According to transition-state theory on r2SCAN+rVV10, the reaction O-H* + Si3H8 → O-SiH(SiH3)2* + H2 on amorphous Si2N2O with 1.7 NH2, 3.4 OH and 3.4 NH per nm² (1.18 nm² cell, gas at 10 Pa) (remark: this method missed its lab check on sticking probabilities; its edge-sharing tetrahedra may be unusually reactive; one patch of a glass that a learned potential made; the slab has a lower form) has an Arrhenius activation energy of the surface reaction starting from the adsorbed state at 250 °C of 1.33 eV, a lg(A/s⁻¹) for the forward reaction of the adsorbed reactant, T = 250 °C of 12.5, a log k (base 10, k in s⁻¹) for the surface reaction from the adsorbed state at 250 °C of -0.4, a log kb (base 10, backward reaction, s⁻¹) at 250 °C of -5.9 and a lg of the reactive collision probability at the surface at 250 °C of -13.2.

At the transition-state theory on rev-vdW-DF2//r2SCAN+rVV10 level, the reaction OctPO3H2 → C8H18O3P* + H* (by O-H scission; OctPO3H2 = octylphosphonic acid) on Cu(111) (clean surface) (at a gas pressure of 10 Pa, in a 1.48 nm² simulation cell) (remark: this method missed its lab check on sticking probabilities; crowded by its periodic images) shows an Arrhenius activation energy of the surface reaction starting from the adsorbed state at 250 °C of 0.57 eV, a log k (base 10, k in s⁻¹) for the surface reaction from the adsorbed state at 250 °C of 7.9, a log kb (base 10, backward reaction, s⁻¹) at 250 °C of 6.2 and a lg of the reactive collision probability at the surface at 250 °C of 0.0.

At the transition-state theory on r2SCAN+rVV10 level, the reaction [C5H7O2]* + HfI4 → I* + [C5H7O2]HfI3* at a full inhibitor layer of acetylacetone (enol) (bound by Hacac → C5H7O2* + ½ H2; 2.7 per nm²) on bare W(110) (1.48 nm² cell, gas at 10 Pa) (remark: not checked against measurements; with estimated vibrations) shows an Arrhenius activation energy of the surface reaction starting from the adsorbed state at 250 °C of 1.48 eV, a lg(A/s⁻¹) for the forward reaction of the adsorbed reactant, T = 250 °C of 12.1, a log k (base 10, k in s⁻¹) for the surface reaction from the adsorbed state at 250 °C of -2.2, a log kb (base 10, backward reaction, s⁻¹) at 250 °C of 1.1 and a log10 of the site-normalised forward rate (s⁻¹) at 250 °C, reverse step neglected of -11.6.

At the transition-state theory on HSE06-D3(BJ)//r2SCAN+rVV10 level, the reaction O-H* + Ru(dmpd)2 → O-Ru(dmpd)* + Hdmpd (Ru(dmpd)2 = bis(2,4-dimethylpentadienyl)ruthenium) on amorphous TiO2 with 4.1 OH per nm² (1.46 nm² cell, gas at 10 Pa) (remark: r2SCAN+rVV10 missed its lab check on sticking probabilities; one patch of a glass that a learned potential made) shows an Arrhenius activation energy of the surface reaction starting from the adsorbed state at 250 °C of 0.80 eV, a log k (base 10, k in s⁻¹) for the surface reaction from the adsorbed state at 250 °C of 4.2, a log kb (base 10, backward reaction, s⁻¹) at 250 °C of 6.5 and a log10 of the site-normalised forward rate (s⁻¹) at 250 °C, reverse step neglected of 3.7.

At the transition-state theory on optB88-vdW//r2SCAN+rVV10 level, the reaction HfCpCl3 → C5H4Cl3Hf* + H* (by C-H scission; HfCpCl3 = trichloro(cyclopentadienyl)hafnium) at a full inhibitor layer of acetylacetone (enol) (bound by Hacac → C5H7O2* + ½ H2; 2.5 per nm²) on bare Ru(0001) (1.57 nm² cell, gas at 10 Pa) (remark: not checked against measurements; the inhibitors move aside, over an unknown barrier; with estimated vibrations) shows an Arrhenius activation energy of the surface reaction starting from the adsorbed state at 250 °C of 0.76 eV, a log k (base 10, k in s⁻¹) for the surface reaction from the adsorbed state at 250 °C of 4.7, a log kb (base 10, backward reaction, s⁻¹) at 250 °C of 4.3 and a lg of the reactive collision probability at the surface at 250 °C of -5.9.

According to transition-state theory on ωB97M-V//r2SCAN+rVV10, the reaction N-H* + HfCp(NMe2)3 → N-Hf(C5H5)(NMe2)2* + HNMe2 (HfCp(NMe2)3 = (cyclopentadienyl)tris(dimethylamido)hafnium) at a full inhibitor layer of trichloro(propyl)silane (bound by Si(nPr)Cl3 + H* → SiC3H7Cl2* + HCl; 2.6 per nm²), less one molecule per cell, on amorphous Si3N4, surface groups: 4.3 NH2/nm² + 4.3 NH/nm² (at a gas pressure of 10 Pa, in a 1.16 nm² simulation cell) (remark: not checked against measurements; its edge-sharing tetrahedra may be unusually reactive; one patch of a glass that a learned potential made; the slab has a lower form; with estimated vibrations) has an Arrhenius activation energy of the surface reaction starting from the adsorbed state at 250 °C of 1.48 eV, a log k (base 10, k in s⁻¹) for the surface reaction from the adsorbed state at 250 °C of -5.9, a log kb (base 10, backward reaction, s⁻¹) at 250 °C of 9.8 and a lg of the reactive collision probability at the surface at 250 °C of -18.1.

According to transition-state theory on r2SCAN+rVV10, the reaction [C4H7O]* + Ru(dmbd)(CO)3 → [C4H7O]Ru(dmbd)(CO)2* + CO (Ru(dmbd)(CO)3 = tricarbonyl(2,3-dimethylbutadiene)ruthenium) at a full inhibitor layer of butanal (bound by butanal → C4H7O* + ½ H2; 5.6 per nm²) on bare (100) face of TiN (at a gas pressure of 10 Pa, in a 1.78 nm² simulation cell) (remark: not checked against measurements; a spectator ligand has slipped on or left its metal; with estimated vibrations) has an Arrhenius activation energy of the surface reaction starting from the adsorbed state at 250 °C of 2.97 eV, a lg(A/s⁻¹) for the forward reaction of the adsorbed reactant, T = 250 °C of 11.1, a log k (base 10, k in s⁻¹) for the surface reaction from the adsorbed state at 250 °C of -17.5, a log kb (base 10, backward reaction, s⁻¹) at 250 °C of 12.7 and a lg of the reactive collision probability at the surface at 250 °C of -31.2.

According to transition-state theory on r2SCAN+rVV10, the reaction [C6H4N3]* + MoCl5 → Cl* + [C6H4N3]MoCl4 at a full inhibitor layer of benzotriazole (bound by benzotriazole + OH* → C6H4N3* + H2O; 3.6 per nm²) on amorphous Al2O3 film surface with an areal OH density of 7.2/nm² (at a gas pressure of 10 Pa, in a 1.11 nm² simulation cell) (remark: not checked against measurements; from a constrained structure, not a true saddle; one patch of a glass that a learned potential made; the slab has a lower form; with estimated vibrations) has an Arrhenius activation energy of the surface reaction starting from the adsorbed state at 400 °C of 2.41 eV, a lg(A/s⁻¹) for the forward reaction of the adsorbed reactant, T = 400 °C of 10.3, a log k (base 10, k in s⁻¹) for the surface reaction from the adsorbed state at 400 °C of -7.7 and a lg of the reactive collision probability at the surface at 400 °C of -20.0.

According to transition-state theory on rev-vdW-DF2//r2SCAN+rVV10, the reaction HfCpCl3 → HfCl3* + C5H5* (HfCpCl3 = trichloro(cyclopentadienyl)hafnium) on Pt(111) (clean surface) (at a gas pressure of 10 Pa, in a 1.07 nm² simulation cell) (remark: this method missed its lab check on sticking probabilities; a lower path may exist; its electronic state is in doubt; the saddle covers only part of the step; with estimated vibrations) has an Arrhenius activation energy of the surface reaction starting from the adsorbed state at 250 °C of 0.66 eV, a log k (base 10, k in s⁻¹) for the surface reaction from the adsorbed state at 250 °C of 6.3, a log kb (base 10, backward reaction, s⁻¹) at 250 °C of -8.4 and a lg of the reactive collision probability at the surface at 250 °C of 0.0.

At the transition-state theory on r2SCAN+rVV10 level, the reaction O-H* + MoO2Cl2 → O-MoO2Cl* + HCl at a full inhibitor layer of pivalic acid (bound by tBuCOOH + OH* → C5H9O2* + H2O; 2.8 per nm²) on amorphous SiO2 film surface with an areal OH density of 4.1/nm² (at a gas pressure of 10 Pa, in a 1.45 nm² simulation cell) (remark: not checked against measurements; one patch of a glass that a learned potential made; the slab has a lower form; with estimated vibrations) shows an Arrhenius activation energy of the surface reaction starting from the adsorbed state at 400 °C of 0.69 eV, a lg(A/s⁻¹) for the forward reaction of the adsorbed reactant, T = 400 °C of 13.2, a log k (base 10, k in s⁻¹) for the surface reaction from the adsorbed state at 400 °C of 8.0, a log kb (base 10, backward reaction, s⁻¹) at 400 °C of 11.4 and a lg of the reactive collision probability at the surface at 400 °C of -5.0.

According to transition-state theory on rev-vdW-DF2//r2SCAN+rVV10, the reaction [C5H13O2Si]* + Ru(tmm)(CO)3 → [C5H13O2Si]Ru(tmm)(CO)2* + CO (Ru(tmm)(CO)3 = tricarbonyl(trimethylenemethane)ruthenium) at a full inhibitor layer of trimethoxy(propyl)silane (bound by Si(nPr)(OMe)3 + H* → SiC5H13O2* + CH4O; 2.5 per nm²) on amorphous HfO2 film surface with an areal OH density of 6.7/nm² (at a gas pressure of 10 Pa, in a 1.19 nm² simulation cell) (remark: not checked against measurements; one patch of a glass that a learned potential made; with estimated vibrations) has an Arrhenius activation energy of the surface reaction starting from the adsorbed state at 250 °C of 1.83 eV, a log k (base 10, k in s⁻¹) for the surface reaction from the adsorbed state at 250 °C of -4.4, a log kb (base 10, backward reaction, s⁻¹) at 250 °C of 11.4 and a lg of the reactive collision probability at the surface at 250 °C of -18.9.

According to transition-state theory on r2SCAN+rVV10, the reaction [C5H7O2]* + Mo(PhEt)2 → [C5H7O2]Mo(PhEt)* + PhEt (Mo(PhEt)2 = bis(ethylbenzene)molybdenum) at a full inhibitor layer of acetylacetone (enol) (bound by Hacac → C5H7O2* + ½ H2; 3.3 per nm²) on Mo(110) (clean surface) (at a gas pressure of 10 Pa, in a 1.54 nm² simulation cell) (remark: not checked against measurements; from a constrained structure, not a true saddle; the true top may be higher; with estimated vibrations) has an Arrhenius activation energy of the surface reaction starting from the adsorbed state at 250 °C of 1.39 eV, a lg(A/s⁻¹) for the forward reaction of the adsorbed reactant, T = 250 °C of 12.5, a log k (base 10, k in s⁻¹) for the surface reaction from the adsorbed state at 250 °C of -0.9 and a lg of the reactive collision probability at the surface at 250 °C of -18.2.

At the transition-state theory on rev-vdW-DF2//r2SCAN+rVV10 level, the reaction SiH2Cl2 → SiH2Cl* + Cl* on p(2×2) asymmetric-dimer structure of clean Si0.5Ge0.5(100) (at a gas pressure of 10 Pa, in a 1.22 nm² simulation cell) (remark: this method missed its lab check on sticking probabilities; a lower path may exist; a lower, reacted state exists; one random arrangement of the alloy) shows an Arrhenius activation energy of the surface reaction starting from the adsorbed state at 250 °C of 0.20 eV, a log k (base 10, k in s⁻¹) for the surface reaction from the adsorbed state at 250 °C of 9.7, a log kb (base 10, backward reaction, s⁻¹) at 250 °C of -1.6 and a log10 of the site-normalised forward rate (s⁻¹) at 250 °C, reverse step neglected of 1.3.

At the transition-state theory on ωB97M-V//r2SCAN+rVV10 level, the reaction O-[C3H9Si]* + MoO2Cl2 → O-MoO2Cl* + [C3H9Si]Cl at a full inhibitor layer of (dimethylamino)trimethylsilane (bound by SiMe3(NMe2) + H* → SiC3H9* + C2H7N; 3.0 per nm²) on hydroxylated m-ZrO2(-111) with 4.5 × 10¹⁴ bridging OH/cm² (at a gas pressure of 10 Pa, in a 1.33 nm² simulation cell) (remark: not checked against measurements; from a constrained structure, not a true saddle; the top may be a constrained point on the way into the layer; with estimated vibrations) shows an Arrhenius activation energy of the surface reaction starting from the adsorbed state at 400 °C of 0.84 eV, a log k (base 10, k in s⁻¹) for the surface reaction from the adsorbed state at 400 °C of 4.7, a log kb (base 10, backward reaction, s⁻¹) at 400 °C of 0.6 and a lg of the reactive collision probability at the surface at 400 °C of -11.0.

At the transition-state theory on optB88-vdW//r2SCAN+rVV10 level, the reaction Si-H* + BuPO3H2 → Si-O2P(OH)Bu* + H2 (BuPO3H2 = butylphosphonic acid) on dimerized Si(100)-(2×1) surface saturated with one H atom per dimer atom (at a gas pressure of 10 Pa, in a 1.18 nm² simulation cell) (remark: r2SCAN+rVV10 missed its lab check on sticking probabilities) shows an Arrhenius activation energy of the surface reaction starting from the adsorbed state at 250 °C of 0.74 eV, a log k (base 10, k in s⁻¹) for the surface reaction from the adsorbed state at 250 °C of 4.5, a log kb (base 10, backward reaction, s⁻¹) at 250 °C of -3.1 and a lg of the reactive collision probability at the surface at 250 °C of -7.0.